First-principles data

Ge2 Sn1 Sr2 in P2/m; DFT-r2SCAN; lattice constant a 4.027 Å; lattice constant b 4.680 Å; lattice constant c 7.750 Å; density 5.169 g/cm³; mean distance to the nearest neighbour 2.908 Å; mean distance from Ge to its 2 nearest neighbours 2.507 Å
Ag2 Ba1 Si2 in I4/mmm, (110) biaxial strain, ε = +1%; DFT-PBEsol; lowest optical phonon at the zone centre (negative if imaginary) 70.01 cm⁻¹
In1 Na2 Pb1 in F4̄3m, lattice fixed to that of Na₂CdPb; DFT-PBEsol; density of states within about 0.2 eV of the Fermi level 0.577 states/eV per atom; mean Fermi velocity 6.847 10⁵ m/s
S1 Zr2 in P6₃/mmc, [0001] axis strained uniaxially by +0.75%; PET-OMAD-S (machine-learned potential); energy relative to the unstrained cell 0.505 meV/atom; uniaxial stress, positive in tension 1.146 GPa